Q: What does mBEEF give for Sc$_{6}$Te$_{2}$S (space group C2/m, monoclinic) (remark: doubtful: it includes the strain energy of another functional's geometry)?
A: The enthalpy of formation is -1.03 eV per atom.

Task: estimate the r²SCAN+rVV10 result for Al$_{3}$B$_{4}$N$_{5}$As$_{2}$ (space group Imm2, orthorhombic) (remark: doubtful: it includes the strain energy of another functional's geometry).
Answer: enthalpy of formation -0.67 eV per atom